DFT results

otherwise H-passivated Si(110) surface, reaction GeCl2(g) → GeCl2* (addition to dangling bonds; the Ge atom bridges the two sites) at two bonded surface atoms (bare Ge and bare Ge), A = 1.25 nm² per surface cell | HSE06-D3(BJ)//r2SCAN+rVV10 with a CCSD(T) cluster correction (remark: r2SCAN+rVV10 missed its lab check on barriers; a barrierless path may exist) | activation barrier (from the adsorbed state) 0.20 eV | transition-state energy (relative to the separated reactants) -0.62 eV | reverse barrier 0.44 eV